First-principles data

With r²SCAN+rVV10, we obtain for the reaction Si-Si + H2S → Si-SH + H-Si of one molecule with one Si-Si bond in a-Si:H with 10 at.% H (H12Si108 model) (at one 2.35 Å bond picked for a low transition state, with the attacked Si bonded to 4 Si, and the leaving Si to 4 Si at angles of 99°, 104° and 119° to the bond, with the molecule beside it, before it reacts) (remark: a learned potential made the glass) a Si···Si separation between the attacked centre and the departing atom of 2.35 Å, a r(Si_attacked–S_molecule) of 2.41 Å, a separation between the incoming molecule's S and the transferred H of 1.36 Å and a separation between the departing silicon and the hydrogen being transferred of 3.18 Å. Calculations on interstitial Pt in Zn4SeS3 [P-43m] (an ordered alloy, with the pure elements as reservoirs) with HSE06 (remark: a lower state may be missing; a hybrid suits this metal reservoir poorly; not checked against measurements) yield a formation energy with the Fermi level at midgap of 2.20 eV, an equilibrium charge state for a mid-gap Fermi level of 0.00 e, a formation energy at the VBM for charge state +2 of 0.78 eV, a formation energy at the VBM for charge state +1 of 1.48 eV and a formation energy at the VBM for charge state 0 of 2.20 eV. Calculations on gaseous GaMe2(PH3) (name: dimethyl(phosphine)gallium) with CCSD(T)//ωB97X-D3(BJ) (remark: not checked against measurements) yield an adiabatic electron affinity (anion is a weakly bound complex of fragments) of 0.91 eV and a vertical photodetachment energy of the anion (loosely associated fragments) of 1.47 eV. Calculations on Sn at the Σ9 symmetric tilt GB in fcc Ir with boundary plane (114) and tilt axis [1-10] (on Ir sites, solute coverage 3.19 atoms/nm²) with PBEsol+SOC + Landauer transport (remark: the same calculation in r2SCAN missed its lab check on pure metals' clean boundaries; a lower structure may exist; may not be converged) yield a change in specific resistance relative to the clean grain boundary of 0.055 fΩ m², an area-specific resistance of 0.639 fΩ m², a mean probability of electron backscattering at the interface of 55.5 % and an area-normalized Landauer conductance of 0.8679 ×10¹⁵ S/m². With r²SCAN+rVV10 on rescaled rev-vdW-DF2 geometries, we obtain for atomic F on the W(100) surface (1.2 F atoms/nm², most stable site) (remark: the same calculation in rev-vdW-DF2 missed its lab check on pure metals) an E_ads of F vs. HF(g) − ½ H2(g), negative if exothermic of -1.91 eV. Calculations on an In atom (bonded to 5 O; to 6 O without the defect; 3.56 Å from the defect) at an O vacancy holding two H (charge 0; as two H on metals; the missing O was bonded to 1 In, 2 Ga and 1 Zn; nearest metals Ga at 1.7 Å, Zn at 1.8 Å, In at 2.2 Å, Ga at 3.1 Å and In at 3.7 Å) in a-In–Ga–Zn–O with cation ratio In:Ga:Zn = 2:1:1 with LAK on r²SCAN geometries (remark: such values missed their lab check, which had only other elements; a learned potential made the glass; the sign means little, as η is near 1) yield a ¹¹⁵In NQCC (C_Q) of 170 MHz. With HSE06, we obtain for an O vacancy near the interface of SiO2 on Si(110) (2.6 Å into the amorphous SiO2 from interface 2, at a site bonded to 2 Si, Fermi level at the VBM of Si, against O2 molecules) (remark: one site in one model; the carrier is trapped on other atoms nearby; its rebonding leaves an atom further out short of a bond; not checked against measurements) a formation energy, charge state +1 of 6.09 eV. Calculations on a free-standing β-Ga2O3 (100) slab (C2/m phase) with 6 cation layers (2×1 slab with H2O adsorbed on both sides, 5 per 35 Å² on each, indexed to a 12.2 × 3.0 × 5.8 Å cell) with PBEsol on r²SCAN+rVV10 geometries (remark: the same calculation in r2SCAN+rVV10 missed its lab check) yield a surface energy (mean of both faces, relative to the crystal and free H2O at 0 K) of -1.08 J/m2 and a mean H2O uptake energy per molecule, relative to the adsorbate-free film (negative if downhill) of -0.739 eV. With RPBE + harmonic transition-state theory on rescaled r²SCAN geometries and vibrations, we obtain for F diffusing interstitially in TaB2 [P6/mmm] (fast-diffusion direction, which lies in the (001) plane, HF/H2 atmosphere at 1 bar per gas, dilute-limit model excluding compound formation) (remark: not checked against measurements; the real crystal is probably full of vacancies, unlike this ideal one) a log₁₀ of the permeability Φ (atoms m⁻¹ s⁻¹) at 100 °C of -73.1, a log₁₀ of the permeability Φ (atoms m⁻¹ s⁻¹) at 400 °C of -32.8 and a log₁₀ of the permeability Φ (atoms m⁻¹ s⁻¹) at 800 °C of -14.1. Calculations on 2H-phase WS2 (P63/mmc) with 2.08% I-for-S substitution (dopant concentration 7.7×10²⁰ cm⁻³) (non-SOC calculation, bulk layered phase, ordered array of charge-neutral dopants, undoped lattice constants from r2SCAN+rVV10) with TASK on r²SCAN+rVV10 geometries (remark: not checked against measurements; its carriers are neither clearly free nor bound) yield a computed E_g(doped) − E_g(undoped), taken between host-like band edges of -0.096 eV. Calculations on the gas-phase dissociation Zr(NHMe)(NMe2)3 → Zr(NMe2)3 + NHMe with ωB97M-V//ωB97X-D3(BJ) (remark: not checked against measurements) yield a bond strength (BDE, 0 K) of 4.00 eV. Calculations on the reaction Rh(cod)(Cp)* → Rh(Cp)* + cod* on Rh(211) precovered with 11.2 H per nm² (1.78 nm² cell, cod: 1,5-cyclooctadiene) with harmonic transition-state theory on r²SCAN+rVV10//rev-vdW-DF2 (remark: the same calculation in rev-vdW-DF2 missed its lab check on clean surfaces' barriers; an adsorbate's ring lies on the surface, and has nearly left its metal; DFT didn't follow the whole path; the slab's lower magnetic state isn't used; may be too fast, as any rise to the separated fragments isn't counted) yield a log10 of the forward rate constant in s⁻¹ at 200 °C of -4.3, a log10 of the forward rate constant in s⁻¹ at 300 °C of -1.2 and a log10 of the forward rate constant in s⁻¹ at 400 °C of 0.9. Calculations on an O atom (bonded to 4 In; 3.20 Å from the defect) at an O vacancy holding two H (charge +2; as one H on metal and a hydroxyl; the missing O was bonded to 4 In; nearest metals In at 2.1 Å, In at 2.1 Å, In at 2.4 Å, In at 2.6 Å and In at 3.5 Å) in non-crystalline In2O3 with HSE06 on r²SCAN geometries (remark: such values missed their lab check; a learned potential made the glass) yield a ¹⁷O quadrupolar coupling constant C_Q of -2.59 MHz. With DD-PBE0 on HSE06 geometries, we obtain for a Si-on-Hf substitution complexed with a C-on-O substitution in monoclinic HfO2 (charge -1, spin 1/2, on the O site with 4 Hf at a mean 2.20 Å, about C1 symmetry, nucleus: Hf with 6 O at 2.03 to 2.26 Å and 1 C at 2.38 Å, 2.38 Å from the atom with the most spin) (remark: this charge is never the stable one) a spin-up minus spin-down electron count in the atom's Voronoi cell of 0.057 electrons. With r²SCAN on HSE06 geometries, we obtain for a F-on-N substitution complexed with a Cd-on-Ga substitution in wurtzite GaN (charge 0, spin 1/2, about C1 symmetry, nucleus: F with 2 Ga at 1.96 Å and 1 Cd at 2.36 Å, part of the defect, 2.48 Å from the atom with the most spin) (remark: this charge is never the stable one; in a test radical the isotropic part was over 25% off the all-electron value) a Fermi contact hyperfine constant for ¹⁹F of 1436 MHz and a ¹⁹F dipolar hyperfine coupling T (A∥ = A_iso + 2T) of 85.7 MHz. Calculations on the recoil ejection of SiI from the surface of Si(100)-(2×1):H surface (one H per dimer atom) after substitution of I for H at 5.1 sites/nm² (whole SiI group kicked along the outward surface normal, 3 Si–Si bonds to the surface, group's Si atom 2.35 Å below the topmost atom, 1.18 nm² cell, 0 K) with HSE06 on r²SCAN geometries (remark: the same calculation in r2SCAN missed its lab check on differences between elements' cohesive energies) yield an E_removal (neutral SiI to infinite separation, unrelaxed) of 6.14 eV.